First-principles data

formula; method; calculated onset above band gap [eV]; onset of direct absorption at 10 per μm [eV]; direct absorption at 589 nm [per μm]; efficiency of an ideal solar cell 0.5 μm thick by direct absorption [%]
6H-Ru2ZnBa3O9; r2SCAN shifted to the HSE06 gap; 0.09; 2.96; 0.00; 6.8